Calculated properties

Mg3Rh2Zn4 (space group C2/m), (001) surface, 7.7 Å film by HSE06 → density of states within about 0.2 eV of the Fermi level 0.325 states/eV per atom
Ti₃MoAl₂ (space group #164), (101̄0)-oriented surface, 11.6 Å film by r2SCAN+rVV10+SOC → density of states within about 0.2 eV of the Fermi level 0.648 states/eV per atom
InNiSb (space group #216), (110)-oriented surface, 4.4 Å film by r²SCAN → density of states within about 0.2 eV of the Fermi level 0.536 states/eV per atom
NbAu₄ (space group #166) by r²SCAN → density of states within about 0.2 eV of the Fermi level 0.464 states/eV per atom
TiFeSi (space group #62), (010)-oriented surface, 7.7 Å film by PBEsol → density of states within about 0.2 eV of the Fermi level 0.809 states/eV per atom, spin polarisation near the Fermi level -5.37 %, largest spin moment on one atom 1.250 μB
HfAuAl (space group #187), (112̄0)-oriented surface, 11.0 Å film by PBEsol → density of states within about 0.2 eV of the Fermi level 0.761 states/eV per atom
ordered Ta₀.₅Nb₁.₅CN (space group #187), (112̄0)-oriented surface, 7.5 Å film by HSE06 → density of states within about 0.2 eV of the Fermi level 0.409 states/eV per atom
InAl₂C (space group #194), (101̄0)-oriented surface, 8.1 Å film by PBEsol → density of states within about 0.2 eV of the Fermi level 0.143 states/eV per atom